Formula, System, Theory, Remark, d_O-S [Å], Shortest H···acceptor distance among hydrogen bonds accepted from O [Å], "Height along the surface normal, measured from the adsorbate-free slab's topmost heavy atom [Å]"
hydroxylated α-Al₂O₃ (0001) facet with bridge-bonded OH at a surface concentration of 15.3/nm², "O atom (in CH3O3S, which has no bond to the surface; bonded to S; accepting 2 H bonds from O) of reacted MeSO3H (split into CH3O3S (with no bond to the surface) and H (on O)), 0.73 nm⁻² coverage", r2SCAN+rVV10, other products may be lower, 1.50, 1.47, 2.3